Computed values

| crystal | system | method | remark | enthalpy at 298 K relative to the separated reactants [kJ/mol] |
|---|---|---|---|---|
| the product complex of the gas-phase ligand exchange ReF6 + AlH3 → ReHF5 + AlH2F | doublet | ωB97M-V//ωB97X-D3(BJ) | not checked against measurements; strong spin-orbit coupling is left out | -222.1 |
| the reactant complex of the gas-phase protolysis Nb((CH3)3CN)(N(CH3)2)3 + (CH3)3CNH2 → Nb((CH3)3CNH)((CH3)3CN)(N(CH3)2)2 + HN(CH3)2 | singlet | r2SCAN-D4//ωB97X-D3(BJ) | not checked against measurements | -34.0 |